According to RPBE, diffusion of the pair of substitutional Al and a vacancy on Si sites along the coincidence interface of tetragonal WSi2(110) with Ti-terminated TiN(111) (4:9 heterointerface supercell, azimuthal angle 0.2°, misfit strain of 1.2% and 0.4% accommodated in TiN) (remark: the same calculation in r2SCAN missed its lab check; an idealized interface) has an energy barrier to migration along [1̄11] of 1.92 eV, an in-plane diffusion barrier normal to [1̄11] of 1.92 eV, a minimum migration barrier over directions, relative to the bulk value of 1.30 eV and a migration barrier in the easiest direction minus the bulk's, plus the segregation energy of 0.95 eV.
According to r2SCAN, an In atom (bonded to 6 O at 2.15 to 2.28 Å) in amorphous indium gallium zinc oxide with an atomic ratio of In:Ga:Zn = 1:4:1 (defect-free, melt-quenched sample 4) (remark: such values missed their lab check, which had only other elements; a learned potential made the glass) has a ¹¹⁵In quadrupolar coupling constant C_Q of 72 MHz and an asymmetry ηQ of the quadrupole coupling tensor of 0.71.
At the RPBE//r2SCAN+rVV10 level, the reaction 1/2 S2(g) → S(surface) on initially bare Au(100), after adsorbing 0.7 S per nm² (1.34 nm² cell) (remark: r2SCAN+rVV10 missed its lab check) shows an average reaction energy from zero to this coverage of -0.76 eV.
At the r2SCAN on HSE06 geometries level, B on Al's site next to C on N's site in wurtzite AlN in P63mc (charge +2, spin 1/2, about Cs symmetry, nucleus: Al with 4 N at 1.88 to 1.93 Å, 4.97 Å from the atom with the most spin, mean of 2 alike) shows a Voronoi spin population of the atom of 0.003 electrons.
According to ωB97M-V/SMD//B3LYP-D4, the aqueous cleavage of the Si-C bond of Si(OH)3-CH3 (a cluster model of a low-k organosilicate) by OH⁻ (1 further explicit water, etchant at 1 mol/L, associative path) (remark: this method missed its lab check; B3LYP-D4 and ωB97M-V disagree, so the saddle may be misplaced; with so few waters the barrier may be far off) has a ΔE‡_elec(gas) contribution to ΔG‡ (25 °C) of 75.6 kJ/mol, a continuum solvation contribution to the Gibbs energy of activation at 25 °C of 41.7 kJ/mol, a ΔZPE‡ at 25 °C of -7.6 kJ/mol, a thermal enthalpy contribution to the Gibbs free energy of activation at 25 °C of 0.6 kJ/mol and an entropic contribution (−TΔS‡) to the Gibbs free energy of activation at 25 °C of -0.8 kJ/mol.
At the PBEsol ΔSCF on r2SCAN+rVV10 geometries level, an N atom (bonded to 2 C and W) of intact adsorbed W(NtBu)2(NMe2)2 on clean Mo(110) surface (surface concentration Γ = 0.65 nm⁻²) (remark: its lab check passed, but had no case like this; partly dissociated, with a bond stretched by over 18%; at best metastable, as a reacted form is lower) shows a N 1s binding energy (referenced to the Fermi level, calibrated to one measured line) of 398.27 eV.
At the rev-vdW-DF2 level, SiH3SiH2 adsorbed on Si-terminated CoSi2(111) precovered with 1.8 PF3 per nm² (1.12 nm² cell) (remark: this method missed its lab check on clean surfaces; an adsorbed state may be short-lived; a bond is so stretched that an adsorbate may be little more than its pieces) shows a change in adsorption energy relative to the clean surface (positive = weaker binding) of 0.44 eV.
At the r2SCAN+rVV10 level, the reaction Si-O + CH3OH → Si-OCH3 + H-O of one molecule with one Si-O bond in a-SiOC (9 at.% C, H-free, Si₄₂C₁₀O₆₄ supercell) (product of attack on Si with 4 O ligands, at one bond of length 1.67 Å selected for a low TS, leaving O attached to 2 Si at 158° relative to the bond) (remark: the glass is a bond-switching model) shows a separation between the Si under attack and the departing O of 2.85 angstrom, a r(Si_attacked–O_molecule) of 1.65 angstrom, an interatomic distance between the reacting molecule's O and the migrating H of 1.51 angstrom and an interatomic distance between the departing O and the migrating H of 1.00 angstrom.
According to HSE06, the Fe_{Ga}–Liᵢ pair in β-gallium oxide (charge +1, spin 5/2, on the Ga site with 6 O at a mean 2.00 Å, about C1 symmetry, nucleus: O with 1 Li at 1.83 Å, 2 Ga at 1.87 to 2.04 Å and 1 Fe at 2.00 Å, 2.0 Å from the atom with the most spin) has a smallest-magnitude principal value of the ¹⁷O hyperfine tensor of -9.47 MHz, an intermediate-magnitude principal value of the ¹⁷O hyperfine tensor of -11.2 MHz, a ¹⁷O A-tensor eigenvalue of largest magnitude of -17.5 MHz and a core correction A1c to the ¹⁷O Fermi-contact hyperfine coupling of 2.87 MHz.
At the r2SCAN+rVV10 level, the 6-cation-layer rutile (P42/mnm) TiO₂(110) slab in vacuum (bare 2×1 supercell of 38 Å² with 1 Hf substituting for Ti, dopants in cation layer 2 from the surface) (remark: not checked against measurements) shows an effective coordination number averaged over Hf sites of 5.8, a ⟨d_bond⟩ of Hf of 2.049 angstrom, a mean QTAIM charge of Hf of 2.63 e and an average change in bond vectors far from the dopants of 0.01 angstrom.
At the r2SCAN level, an O atom (bonded to 3 In and 1 Ga; 3.71 Å from the defect) at interstitial H (charge +1; as a hydroxyl; nearest metals In at 2.6 Å, Ga at 2.6 Å, Ga at 2.7 Å, In at 2.9 Å and In at 2.9 Å) in amorphous oxide of In and Ga in the atomic ratio 3:1 (remark: not checked against measurements; a learned potential made the glass; without the cell's charged background, about 0.2 eV higher per unit of positive charge; with the core hole its sign may differ) shows an O 1s binding energy shift in the initial-state approximation, relative to the O mean in the pristine film of 0.25 eV and an initial-state O 1s core-level binding energy shift relative to the same atom in the defect-free structure of 0.04 eV.
According to binary-encounter-Bethe (BEB) theory on G0W0 levels//ωB97X-D3(BJ), gaseous Mn(MeCp)(CO)3 (name: tricarbonyl(methylcyclopentadienyl)manganese) (remark: not checked against measurements) has a total electron-impact ionization cross section Q_ion(8 eV) of 0.0235 Å², a total electron-impact ionization cross section Q_ion(10 eV) of 0.626 Å², a total electron-impact ionization cross section Q_ion(12 eV) of 1.56 Å², a total electron-impact ionization cross section Q_ion(15 eV) of 3.37 Å², a total electron-impact ionization cross section Q_ion(20 eV) of 8.60 Å² and a total electron-impact ionization cross section Q_ion(30 eV) of 17.0 Å².
According to LAK on r2SCAN geometries, a Zn atom (bonded to 4 O; 3.30 Å from the defect) at an O vacancy (charge 0; the missing O was bonded to 1 Ga and 2 Zn; nearest metals Zn at 1.6 Å, Ga at 1.6 Å, Zn at 2.1 Å, Zn at 3.3 Å and Ga at 3.3 Å) in amorphous indium gallium zinc oxide with an atomic ratio of In:Ga:Zn = 1:1:2 (remark: such values missed their lab check; a learned potential made the glass; includes a lasting rearrangement of the glass) has a ⁶⁷Zn NQCC (C_Q) of 21.5 MHz.
At the HSE06 level, Au on Mo's site in 3R-MoS2 in R3m (remark: a charge may not be stable) shows a q_max (stable charge states) of 1 e and a q_min (lowest stable charge state) of -2 e.
According to r2SCAN, an O atom (bonded to 1 Ga and 2 Zn; 3.56 Å from the defect) at an O vacancy (charge +2; the missing O was bonded to 2 Ga and 1 Zn; nearest metals Ga at 2.3 Å, Zn at 2.3 Å, Ga at 2.4 Å, Ga at 3.1 Å and Ga at 3.4 Å) in amorphous Ga-Zn oxide (Ga:Zn = 2:1) (remark: such values missed their lab check; a learned potential made the glass) has a C_Q(¹⁷O) of 4.83 MHz and an asymmetry ηQ of the quadrupole coupling tensor of 0.35.
According to rev-vdW-DF2, interstitial N beneath the mixed Si/Ti-terminated (131) surface of C54 TiSi₂ (a < b < c setting, N coverage 1.4 nm⁻², lowest-energy site at 2.15–4.3 Å depth) has a N vib. freq. (fixed host, min. of 3 modes) of 324 cm⁻¹, a N vibrational frequency (second highest of three modes, frozen lattice) of 668 cm⁻¹ and a N vibrational frequency (highest of three modes, frozen lattice) of 735 cm⁻¹.